Relaxed structures from a DFT study of Mg on Ga's site next to a vacancy of P in GaP (F-43m)

They can include metastable forms, forms that only their symmetry keeps from distorting, and reference structures, such as a clean host or a free molecule. Many lattices were held, and may come from another functional. Learned potentials proposed many of the starting structures, and made any amorphous part.

A supercell with the defect (107 Ga, 1 Mg and 107 P atoms, charge -3, net moment 1 μB), relaxed in HSE06:
215
Lattice="0 0 16.3558 0 16.3559 0 -16.3559 0 0" pbc="T T T"
Ga -8.189 2.73 0
Ga -10.923 5.441 0.01
Ga -0.014 5.427 0.014
Ga -5.453 5.456 -0.001
Ga -13.638 8.181 0.003
Ga -8.166 8.185 0.004
Ga -2.715 8.191 0.008
Ga -10.898 10.894 -0.001
Ga -16.344 10.959 0.008
Ga -5.403 10.957 0.013
Ga -8.174 13.635 0.003
Ga -10.927 16.342 0.014
Ga -13.699 2.652 0.058
Ga -2.589 13.964 0.201
Mg -0.382 15.891 0.461
P -4.029 12.345 1.338
P -15.057 1.282 1.385
P -9.548 1.361 1.364
P -4.123 1.377 1.362
P -12.288 4.068 1.363
P -6.83 4.104 1.36
P -1.369 4.056 1.366
P -14.999 6.81 1.364
P -9.538 6.812 1.359
P -4.083 6.817 1.363
P -12.247 9.519 1.363
P -6.794 9.562 1.355
P -1.357 9.562 1.361
P -14.966 12.254 1.396
P -9.541 12.266 1.364
P -12.291 14.986 1.369
P -6.81 14.997 1.358
Ga -0.085 13.922 2.432
Ga -2.596 16.157 2.393
Ga -16.341 2.678 2.739
Ga -10.908 2.727 2.732
Ga -5.458 2.728 2.706
Ga -13.638 5.442 2.73
Ga -2.715 5.435 2.716
Ga -8.175 5.461 2.724
Ga -10.896 8.168 2.724
Ga -5.434 8.196 2.722
Ga -0.003 8.191 2.721
Ga -13.621 10.898 2.706
Ga -8.171 10.908 2.723
Ga -2.696 10.974 2.723
Ga -10.92 13.635 2.721
Ga -5.426 13.632 2.723
Ga -8.174 16.352 2.721
Ga -13.654 0.015 2.758
P -1.398 1.291 4.016
P -1.287 12.368 3.988
P -4.031 15.017 4.012
P -12.249 1.366 4.106
P -6.813 1.365 4.086
P -15.001 4.09 4.099
P -9.535 4.095 4.091
P -4.085 4.078 4.085
P -12.268 6.812 4.091
P -6.801 6.823 4.085
P -1.362 6.815 4.085
P -14.988 9.546 4.087
P -9.534 9.538 4.088
P -4.066 9.568 4.073
P -12.264 12.261 4.095
P -6.81 12.272 4.084
P -14.967 14.959 4.101
P -9.542 14.992 4.089
Ga -2.694 2.678 5.404
Ga -5.435 5.449 5.443
Ga -13.637 8.181 5.45
Ga -8.168 8.18 5.449
Ga -2.717 8.196 5.441
Ga -10.9 10.909 5.447
Ga -5.438 10.913 5.443
Ga -0.013 10.967 5.389
Ga -8.171 13.633 5.448
Ga -2.696 13.633 5.382
Ga -16.345 16.348 5.396
Ga -5.404 16.344 5.4
Ga -10.898 0.001 5.462
Ga -13.633 2.722 5.453
Ga -8.172 2.722 5.451
Ga -10.906 5.449 5.454
Ga -0.001 5.451 5.455
Ga -13.621 13.65 5.458
P -15.002 1.357 6.808
P -9.535 1.366 6.824
P -4.08 1.359 6.802
P -12.269 4.088 6.823
P -6.808 4.093 6.812
P -1.368 4.077 6.804
P -14.993 6.814 6.822
P -9.537 6.816 6.815
P -4.08 6.823 6.808
P -12.264 9.541 6.815
P -6.804 9.545 6.811
P -1.346 9.564 6.791
P -14.988 12.269 6.81
P -9.534 12.268 6.818
P -4.066 12.283 6.788
P -12.247 14.993 6.837
P -6.795 15.001 6.795
P -1.357 14.994 6.793
Ga -10.912 2.719 8.187
Ga -5.441 2.72 8.167
Ga -0.002 2.718 8.174
Ga -13.637 5.445 8.187
Ga -8.175 5.449 8.177
Ga -2.72 5.449 8.169
Ga -10.905 8.177 8.179
Ga -5.443 8.181 8.175
Ga -0.006 8.187 8.169
Ga -13.637 10.906 8.174
Ga -8.168 10.907 8.176
Ga -2.717 10.915 8.16
Ga -10.896 13.632 8.187
Ga -5.434 13.633 8.16
Ga -0.003 13.635 8.165
Ga -2.715 16.347 8.164
Ga -13.639 16.353 8.175
Ga -8.166 16.352 8.171
P -6.815 1.366 9.536
P -1.363 1.357 9.544
P -9.544 4.089 9.543
P -4.086 4.091 9.536
P -12.268 6.811 9.545
P -6.812 6.818 9.538
P -1.36 6.812 9.543
P -14.993 9.534 9.541
P -9.537 9.541 9.54
P -4.079 9.548 9.533
P -12.268 12.265 9.543
P -6.801 12.271 9.533
P -1.362 12.271 9.54
P -14.999 14.992 9.546
P -9.538 14.997 9.544
P -4.083 14.992 9.539
P -12.281 1.36 9.552
P -14.999 4.079 9.553
Ga -5.453 0.001 10.9
Ga -13.656 2.704 10.933
Ga -8.184 2.721 10.906
Ga -2.727 2.723 10.91
Ga -10.913 5.443 10.913
Ga -0.012 5.435 10.921
Ga -5.449 5.452 10.904
Ga -13.637 8.169 10.911
Ga -8.175 8.179 10.906
Ga -2.72 8.187 10.907
Ga -10.906 10.902 10.907
Ga -5.435 10.914 10.907
Ga 0 10.901 10.904
Ga -13.638 13.626 10.914
Ga -8.175 13.632 10.895
Ga -2.715 13.64 10.921
Ga -10.923 16.346 10.914
Ga -0.013 16.342 10.929
P -15.012 1.343 12.304
P -9.559 1.363 12.268
P -4.1 1.365 12.257
P -12.28 4.08 12.276
P -6.821 4.092 12.263
P -1.36 4.062 12.294
P -14.999 6.803 12.277
P -9.544 6.812 12.267
P -4.086 6.82 12.265
P -12.268 9.533 12.268
P -6.808 9.544 12.263
P -1.367 9.552 12.278
P -15 12.256 12.265
P -9.534 12.265 12.261
P -4.084 12.271 12.278
P -12.287 14.993 12.287
P -6.829 14.996 12.253
P -1.369 14.989 12.299
Ga -8.189 0 13.626
Ga -10.933 2.707 13.649
Ga -5.454 2.728 13.628
Ga -8.184 5.45 13.635
Ga -2.727 5.446 13.633
Ga -10.911 8.169 13.637
Ga -5.441 8.189 13.636
Ga -0.001 8.182 13.637
Ga -13.632 10.903 13.634
Ga -8.171 10.905 13.634
Ga -10.907 13.623 13.629
Ga -5.456 13.651 13.629
Ga -2.744 0.025 13.667
Ga -0.062 2.643 13.713
Ga -13.656 5.423 13.652
Ga -2.694 10.951 13.678
Ga -16.34 13.616 13.677
Ga -13.698 16.298 13.703
P -12.298 1.346 15.01
P -6.839 1.375 14.981
P -15.012 4.051 15.013
P -9.559 4.088 14.993
P -4.1 4.099 14.991
P -12.281 6.804 14.996
P -6.815 6.82 14.99
P -1.363 6.811 14.998
P -15.001 9.547 14.998
P -9.534 9.531 14.989
P -4.079 9.554 14.997
P -12.248 12.249 14.99
P -6.812 12.271 14.991
P -9.547 14.992 14.994
P -4.12 14.993 14.981
P -1.37 1.265 15.091
P -1.397 12.339 15.064
P -15.056 14.97 15.072
Ga -5.452 0.021 16.334
Ga -2.744 2.688 16.331
Ga -13.653 13.597 16.341
